## alpha-quartz silica [P3<sub>2</sub>21, no. 154], C-vacancy pair (C<sub>Si</sub>–V<sub>Si</sub>), charge 0, atom: O with 2 O at 1.42 to 1.49 Å, part of the defect
r²SCAN results
QTAIM atomic charge of O in the ground state: -0.04 e
Bader charge difference Δq of O (defective minus pristine crystal): 1.58 e

## m-hafnium oxide, interstitial Ag (Ag<sub>i</sub>), charge state +3
r²SCAN results
4-atom average of the O net atomic charge (Bader) at 2.0 Å from the defect center: -1.13 e
2-atom average of the Hf net atomic charge (Bader) at 2.6 Å from the defect center: 2.59 e
2-atom average of the O net atomic charge (Bader) at 2.7 Å from the defect center: -1.35 e
2-atom average of the Hf net atomic charge (Bader) at 3.0 Å from the defect center: 2.65 e
2-atom average of the O net atomic charge (Bader) at 3.1 Å from the defect center: -1.35 e
2-atom average of the Hf net atomic charge (Bader) at 3.3 Å from the defect center: 2.65 e